DFT results

We ran r²SCAN+rVV10 on Cs6Ag3Ta2SbTe12 (Cc) and found that its density is 5.23 g cm⁻³, its energy relative to the most stable decomposition products is 34 meV per atom and its cohesive energy per atom is 3.36 eV atom⁻¹. When In3GaS6 (I41/amd) is calculated with r²SCAN+rVV10, the density is 4.49 g cm⁻³, the energy relative to the most stable decomposition products is 18 meV per atom and the cohesive energy per atom is 3.71 eV atom⁻¹. We ran DFT (r2SCAN) on La2Hf3N6 (C2/m) and found that its density is 9.01 g cm⁻³, its energy relative to the most stable decomposition products is 95 meV per atom and its cohesive energy per atom is 6.79 eV atom⁻¹. We ran rev-vdW-DF2 on IrSiSe3 (R-3) and found that its density is 7.12 g cm⁻³ and its energy relative to the most stable decomposition products is 119 meV per atom. We ran r²SCAN+U on TiV9O10 (C2/c) and found that its density is 5.43 g cm⁻³ and its energy relative to the most stable decomposition products is 63 meV per atom. We ran r²SCAN+rVV10 on KBa7Bi3Se3 (R3) and found that its density is 5.73 g cm⁻³, its energy relative to the most stable decomposition products is 57 meV per atom and its cohesive energy per atom is 3.88 eV atom⁻¹. When WO3 (tungsten trioxide) (P6/m) is calculated with r²SCAN+U, the density is 6.73 g cm⁻³ and the energy relative to the most stable decomposition products is 11 meV per atom. In the lab, WO3 (monoclinic, P21/c) shows a density of 7.2 g/cm³. We ran r²SCAN+rVV10 on GaAlSb2 (P-4m2) and found that its density is 4.90 g cm⁻³, its energy relative to the most stable decomposition products is 4 meV per atom and its cohesive energy per atom is 3.31 eV atom⁻¹. When ThHfTa2N6 (Pmc21) is calculated with DFT (r2SCAN), the density is 11.56 g cm⁻³ and the cohesive energy per atom is 7.26 eV atom⁻¹. We ran DFT (r2SCAN) on BaSc3S4 (R-3m) and found that its density is 4.06 g cm⁻³, its cohesive energy per atom is 5.36 eV atom⁻¹ and its N(E_F) is 0.513 per eV per atom. When Fe3Pt (P4/mbm) is calculated with DFT (r2SCAN), the density is 11.48 g cm⁻³, the energy relative to the most stable decomposition products is 39 meV per atom, the cohesive energy per atom is 5.09 eV atom⁻¹ and the N(E_F) is 0.58 per eV per atom. When Zr19C16As4 (C2/m) is calculated with DFT (r2SCAN), the density is 6.61 g cm⁻³, the energy relative to the most stable decomposition products is 45 meV per atom, the cohesive energy per atom is 7.19 eV atom⁻¹ and the N(E_F) is 0.21 per eV per atom. When PbPa2O6 (Immm) is calculated with DFT (r2SCAN), the density is 10.20 g cm⁻³, the energy relative to the most stable decomposition products is 24 meV per atom and the cohesive energy per atom is 6.88 eV atom⁻¹. We ran r²SCAN+U on Mo7Si16PO47N (P1) and found that its density is 3.77 g cm⁻³ and its energy relative to the most stable decomposition products is 129 meV per atom. We ran DFT (r2SCAN) on MgCoCrO4 (P4_122) and found that its density is 4.79 g cm⁻³, its energy relative to the most stable decomposition products is 9 meV per atom and its cohesive energy per atom is 5.27 eV atom⁻¹. We ran DFT (r2SCAN) on Sc3O4F (Cmc21) and found that its density is 3.38 g cm⁻³, its energy relative to the most stable decomposition products is 30 meV per atom and its cohesive energy per atom is 6.95 eV atom⁻¹. When rock-salt barium sulfide is calculated with DFT (r2SCAN), the density is 4.24 g cm⁻³, the energy relative to the most stable decomposition products is -330 meV per atom and the cohesive energy per atom is 4.92 eV atom⁻¹. Measurements on it find a density of 4.25 g/cm³ (cubic, 298 K) and a cohesive energy of 918 kJ/mol (heats of formation). We ran r²SCAN+rVV10 on Mg3WN4 (P-43m) and found that its density is 5.08 g cm⁻³ and its cohesive energy per atom is 5.18 eV atom⁻¹. When MoOsSi (Pnma) is calculated with DFT (r2SCAN), the density is 12.21 g cm⁻³, the energy relative to the most stable decomposition products is 35 meV per atom, the cohesive energy per atom is 6.42 eV atom⁻¹ and the N(E_F) is 0.54 per eV per atom. When rock-salt strontium oxide (Fm-3m) is calculated with DFT (r2SCAN), the density is 5.01 g cm⁻³, the energy relative to the most stable decomposition products is -120 meV per atom and the cohesive energy per atom is 5.29 eV atom⁻¹. As measured, it has a density of 5.009 g/cm³ (298 K) and a cohesive energy of 5.205 eV per atom. We ran DFT (LDA) on Ta3V2BeSi3 (P63/mcm) and found that its density is 10.28 g cm⁻³, its energy relative to the most stable decomposition products is 22 meV per atom and its N(E_F) is 0.44 per eV per atom. When X1-holmium monosilicate is calculated with DFT (r2SCAN), the density is 7.41 g cm⁻³ and the energy relative to the most stable decomposition products is 11 meV per atom. When LiAgCuMg4In2AlS10 (P2_1) is calculated with DFT (r2SCAN), the density is 3.20 g cm⁻³, the energy relative to the most stable decomposition products is 18 meV per atom and the cohesive energy per atom is 3.84 eV atom⁻¹. We ran DFT (r2SCAN) on Hf3N4 (hafnium(IV) nitride) (I-43m) and found that its density is 10.52 g cm⁻³, its energy relative to the most stable decomposition products is 112 meV per atom and its cohesive energy per atom is 7.23 eV atom⁻¹. As measured, Hf3N4 (cubic (c-Hf3N4), I-43d) has a density of 13.06 g/cm³. We ran DFT-PBEsol on La3GaHf5Se3S10 (C2/m) and found that its density is 6.60 g cm⁻³, its energy relative to the most stable decomposition products is 31 meV per atom and its N(E_F) is 0.26 per eV per atom. We ran DFT (r2SCAN) on Sb2O5 (antimony pentoxide) (Pnma) and found that its density is 6.57 g cm⁻³, its energy relative to the most stable decomposition products is 17 meV per atom and its cohesive energy per atom is 4.15 eV atom⁻¹. When Sb2O5 (C2/c) is measured, the density is 6.7 g/cm³. When Sb2O5 (cubic) is measured, the cohesive energy is 4.0952 eV per atom (0 K). When InAlN2 (Cm) is calculated with r²SCAN+rVV10, the density is 5.57 g cm⁻³, the energy relative to the most stable decomposition products is 22 meV per atom and the cohesive energy per atom is 4.89 eV atom⁻¹. We ran r²SCAN+rVV10 on CuHg32Be6SbSe40 (P2) (no spin) and found that its density is 7.69 g cm⁻³ and its cohesive energy per atom is 2.34 eV atom⁻¹. When W4Si8N16F (P63mc) is calculated with DFT (r2SCAN), the density is 5.84 g cm⁻³, the cohesive energy per atom is 6.22 eV atom⁻¹ and the N(E_F) is 0.047 per eV per atom. We ran DFT (r2SCAN) on Ti2InPb (P4/mmm) and found that its density is 8.57 g cm⁻³, its energy relative to the most stable decomposition products is 89 meV per atom, its cohesive energy per atom is 3.74 eV atom⁻¹ and its N(E_F) is 0.47 per eV per atom. We ran DFT (r2SCAN) on NaMoNi4Cu2 (I-4m2) and found that its density is 6.83 g cm⁻³, its energy relative to the most stable decomposition products is 102 meV per atom, its cohesive energy per atom is 4.06 eV atom⁻¹ and its N(E_F) is 0.68 per eV per atom. When HfFeAs (Pnma) is calculated with DFT (r2SCAN), the density is 11.04 g cm⁻³, the energy relative to the most stable decomposition products is 103 meV per atom, the cohesive energy per atom is 5.30 eV atom⁻¹ and the N(E_F) is 0.39 per eV per atom.